Computed values

r2SCAN meta-GGA run on monoclinic MnWO4 (P2/c), neutral point defect Vac_W, 24-atom cell finished: total magnetic moment per cell = 14 Bohr magnetons, maximum spin magnetic moment on a single atom = 3.773 Bohr magnetons
DFT (PBEsol) run on rhombohedral TeO3 (R-3c), point defect Ta_Te, 25% Ta finished: total magnetic moment per cell = 0.973 Bohr magnetons, maximum spin magnetic moment on a single atom = 0.124 Bohr magnetons
r2SCAN meta-GGA run on cubic BeZn3Se4 (P-43m), point defect Sb_Zn, 1 in 12 finished: total magnetic moment per cell = 1 Bohr magnetons, maximum spin magnetic moment on a single atom = 0.335 Bohr magnetons
TASK run on 2H-MoSe2, point defect Rh_Mo, 1 in 8 finished: total magnetic moment per cell = 3 Bohr magnetons, maximum spin magnetic moment on a single atom = 0.856 Bohr magnetons
DFT (PBEsol) run on orthorhombic In2STe2 (Fdd2), neutral point defect Vac_In, 30-atom cell finished: total magnetic moment per cell = 1 Bohr magnetons, maximum spin magnetic moment on a single atom = 0.286 Bohr magnetons
rVV10 run on trigonal Mo2STe3 (P3m1), neutral point defect Vac_Te (site 4 of 6), 36-atom cell (remark: doubtful) finished: total magnetic moment per cell = 0.124 Bohr magnetons, maximum spin magnetic moment on a single atom = 0.039 Bohr magnetons
r2SCAN meta-GGA run on trigonal Ba3MnNb2O9 (P-3m1), neutral point defect Vac_O (next to 2 Nb), 30-atom cell finished: total magnetic moment per cell = 10 Bohr magnetons, maximum spin magnetic moment on a single atom = 4.255 Bohr magnetons
r2SCAN meta-GGA run on orthorhombic AlVO4 (Pnc2), neutral point defect Va_V, 24-atom cell finished: total magnetic moment per cell = 5 Bohr magnetons, maximum spin magnetic moment on a single atom = 0.821 Bohr magnetons
r2SCAN meta-GGA run on orthorhombic BaSrGa4O8 (Imm2), neutral point defect Vac_Ga, 28-atom cell finished: total magnetic moment per cell = 3 Bohr magnetons, maximum spin magnetic moment on a single atom = 0.725 Bohr magnetons
PBEsol+SOC run on trigonal K2PtC6N6 (P-31m), point defect As_C, 1 in 18 finished: total magnetic moment per cell = 0.998 Bohr magnetons, maximum spin magnetic moment on a single atom = 0.417 Bohr magnetons, maximum absolute site-resolved orbital moment m_orb = 0.036 Bohr magnetons
r2SCAN+D3(BJ)-ATM run on wurtz-stannite Ag2CdSiS4, point defect Bi_Si, 1 in 4 finished: total magnetic moment per cell = 1 Bohr magnetons, maximum spin magnetic moment on a single atom = 0.188 Bohr magnetons
DFT-LDA run on ScGaO3 (R3), Sn substituting for Sc (site 1 of 2), 1 in 8 finished: total magnetic moment per cell = 0.925 Bohr magnetons, maximum spin magnetic moment on a single atom = 0.271 Bohr magnetons
r2SCAN meta-GGA run on rhombohedral TiTa3RuCo7 (R3m), point defect Fe_Ru, 1 in 4 (remark: doubtful) finished: total magnetic moment per cell = 42.96 Bohr magnetons
vdW-DF-C09 run on LaCuO2 (P63/mmc), Ni substituting for Cu, 1 in 8 finished: total magnetic moment per cell = 1 Bohr magnetons, maximum spin magnetic moment on a single atom = 0.819 Bohr magnetons
DFT-LDA run on stannite Cu2CdGeTe4, point defect Mn_Cd, 1 in 5 (remark: doubtful: the moment doesn't fit the electron count, so bands are partly filled on this k-mesh) finished: total magnetic moment per cell = 4.739 Bohr magnetons, maximum spin magnetic moment on a single atom = 4.476 Bohr magnetons
r2SCAN meta-GGA run on In4Al3As4Sb3 (Imm2), neutral As vacancy (site 3 of 4), 28-atom cell (remark: doubtful) finished: total magnetic moment per cell = 0.334 Bohr magnetons, maximum spin magnetic moment on a single atom = 0.040 Bohr magnetons